Simulation summary

According to r²SCAN+U, Mn4O7F in Pc has a theoretical energy gap Eg in the insulating spin channel of 2.78 eV.
According to r²SCAN, KLi4Zn3F12 in Im-3 has a theoretical energy gap Eg in the insulating spin channel of 6.10 eV.
At the r²SCAN+U level, Mn5In3O12 in P1 shows a theoretical energy gap Eg in the insulating spin channel of 3.63 eV.
At the r²SCAN level, Pa2PuO6 in P-3m1 shows a theoretical energy gap Eg in the insulating spin channel of 4.13 eV.
According to r²SCAN, Eu2MgIrO6 in P2_1/c has a theoretical energy gap Eg in the insulating spin channel of 3.38 eV.
According to r²SCAN, NiMn5S8 in F-43m has a theoretical energy gap Eg in the insulating spin channel of 0.60 eV.
According to r²SCAN+U, TlMn3(CO3)4 in R32 has a theoretical energy gap Eg in the insulating spin channel of 4.08 eV.
At the r²SCAN level, RbNiNp2S4 in Cmcm shows a theoretical energy gap Eg in the insulating spin channel of 0.94 eV.